Computed values

- bixbyite yttria, Ca-Ca pair (Ca_Y–Ca_Y), charge -1, spin 1/2, on the Y site with 6 O at a mean 2.28 Å and the Y site with 6 O at a mean 2.28 Å, about C1 symmetry, nucleus: O with 4 Y at 2.25 to 2.37 Å, 2.89 Å from the atom with the most spin: hybrid DFT (HSE06) (remark: this charge is never the stable one) isotropic ¹⁷O hyperfine coupling a -10.4 MHz, axial ¹⁷O hyperfine coupling b (A∥ = a + 2b) -9.64 MHz, quadrupole coupling eQVzz/h of ¹⁷O 1.06 MHz, field-gradient asymmetry η 0.72, net spin on the atom (in its Voronoi cell) 0.054 electrons, net s spin on the atom (in its PAW sphere) 0.002 electrons
- monoclinic HfO2 (P21/c), Al on Hf's site next to interstitial Cu, charge +1, spin 1/2, about C1 symmetry, nucleus: O with 1 Cu at 1.92 Å and 3 Hf at 2.12 to 2.18 Å, 1.92 Å from the atom with the most spin: r2SCAN on HSE06 geometries (remark: in a test radical the isotropic part was over 25% off the all-electron value) isotropic ¹⁷O hyperfine coupling a -31.4 MHz, axial ¹⁷O hyperfine coupling b (A∥ = a + 2b) -15.7 MHz
- α-Al2O3 (R-3c), La on Al's site next to Zr on Al's site, charge 0, spin 1/2, about C3 symmetry, nucleus: O with 3 Al at 1.83 to 1.98 Å and 1 Zr at 2.08 Å, 2.08 Å from the atom with the most spin, mean of 3 alike: PBEsol on HSE06 geometries isotropic ¹⁷O hyperfine coupling a 1.11 MHz, axial ¹⁷O hyperfine coupling b (A∥ = a + 2b) -2.67 MHz, quadrupole coupling eQVzz/h of ¹⁷O 2.55 MHz, net spin on the atom (in its Voronoi cell) 0.032 electrons
- MgO (magnesia) (Fm-3m), B-B pair (B_Mg–B_Mg), charge +1, spin 1/2, about C2 symmetry, nucleus: O with 6 Mg at 2.01 to 2.15 Å, 4.04 Å from the atom with the most spin, mean of 2 alike: r2SCAN on HSE06 geometries (remark: this charge is never the stable one; in a test radical the isotropic part was over 25% off the all-electron value) isotropic ¹⁷O hyperfine coupling a -1.57 MHz, axial ¹⁷O hyperfine coupling b (A∥ = a + 2b) -0.41 MHz
- hexagonal lanthana, vacancy-Zr pair (Vac_O–Zr_La), charge -2, spin 3/2, on the O site with 4 La at a mean 2.39 Å, about C3v symmetry, nucleus: O with 4 La at 2.35 to 2.43 Å, 2.39 Å from the atom with the most spin, mean of 6 alike: r2SCAN on HSE06 geometries (remark: in a test radical the isotropic part was over 25% off the all-electron value) isotropic ¹⁷O hyperfine coupling a -1.14 MHz, axial ¹⁷O hyperfine coupling b (A∥ = a + 2b) -0.66 MHz
- tetragonal germania, Cr on the Ge site (Cr_Ge), charge -1, spin 3/2, about D2h symmetry, nucleus: O with 3 Ge at 1.86 to 1.92 Å, 3.46 Å from the atom with the most spin, mean of 4 alike: DD-PBE0 on HSE06 geometries isotropic ¹⁷O hyperfine coupling a -0.99 MHz, axial ¹⁷O hyperfine coupling b (A∥ = a + 2b) -0.26 MHz, quadrupole coupling eQVzz/h of ¹⁷O 7.94 MHz, net spin on the atom (in its Voronoi cell) 0.002 electrons
- m-zirconium dioxide, Pt on the Zr site (Pt_Zr), charge +1, spin 1/2, about C1 symmetry, nucleus: O with 3 Zr at 2.05 to 2.19 Å, 2.79 Å from the atom with the most spin: r2SCAN on HSE06 geometries (remark: in a test radical the isotropic part was over 25% off the all-electron value) isotropic ¹⁷O hyperfine coupling a -5.81 MHz, axial ¹⁷O hyperfine coupling b (A∥ = a + 2b) -5.28 MHz
- α-quartz silicon dioxide, Mg-Ge pair (Mg_Si–Ge_Si), charge -1, spin 1/2, about C1 symmetry, nucleus: O with 1 Ge at 1.74 Å and 1 Mg at 1.97 Å, with the most spin: hybrid DFT (HSE06) (remark: HSE06, which gave the structure, may spread the hole too far) isotropic ¹⁷O hyperfine coupling a -43.5 MHz, axial ¹⁷O hyperfine coupling b (A∥ = a + 2b) -86.0 MHz, quadrupole coupling eQVzz/h of ¹⁷O 9.06 MHz, field-gradient asymmetry η 0.70, net spin on the atom (in its Voronoi cell) 0.560 electrons, net s spin on the atom (in its PAW sphere) 0.009 electrons
- rutile (titania), Mn on the Ti site (Mn_Ti), charge +1, spin 2, about C1 symmetry, nucleus: O with 3 Ti at 1.94 to 1.99 Å, 4.13 Å from the atom with the most spin, mean of 4 alike: r2SCAN on HSE06 geometries (remark: a lower, rearranged state exists; in a test radical the isotropic part was over 25% off the all-electron value) isotropic ¹⁷O hyperfine coupling a -1.43 MHz, axial ¹⁷O hyperfine coupling b (A∥ = a + 2b) -1.37 MHz
- β-Ga2O3 (C2/m), Ca on Ga's site next to a vacancy of O, charge 0, spin 1/2, on the O site with 3 Ga at a mean 1.91 Å and the Ga site with 6 O at a mean 2.00 Å, about C1 symmetry, nucleus: O with 3 Ga at 1.86 to 1.92 Å, 3.5 Å from the atom with the most spin: r2SCAN on HSE06 geometries (remark: this charge is never the stable one; in a test radical the isotropic part was over 25% off the all-electron value) isotropic ¹⁷O hyperfine coupling a -18.2 MHz, axial ¹⁷O hyperfine coupling b (A∥ = a + 2b) -2.24 MHz
- HfZrO4 (Pc), Sr on Hf's site next to W on Hf's site, polar orthorhombic phase, Hf and Zr in alternate (001) planes, charge +1, spin 1/2, about C1 symmetry, nucleus: O with 2 Hf at 2.02 to 2.15 Å and 1 Zr at 2.16 Å, 4.56 Å from the atom with the most spin: DD-PBE0 on HSE06 geometries (remark: this charge is never the stable one) isotropic ¹⁷O hyperfine coupling a -2.95 MHz, axial ¹⁷O hyperfine coupling b (A∥ = a + 2b) -3.32 MHz, quadrupole coupling eQVzz/h of ¹⁷O 1.51 MHz, net spin on the atom (in its Voronoi cell) 0.018 electrons
- HfSiO4 (I41/amd), B on Si's site next to F on O's site, charge -1, spin 1/2, about Cs symmetry, nucleus: O with 1 Si at 1.65 Å and 2 Hf at 2.10 to 2.11 Å, 2.66 Å from the atom with the most spin: r2SCAN on HSE06 geometries (remark: this charge is never the stable one; in a test radical the isotropic part was over 25% off the all-electron value) isotropic ¹⁷O hyperfine coupling a -65.4 MHz, axial ¹⁷O hyperfine coupling b (A∥ = a + 2b) -7.19 MHz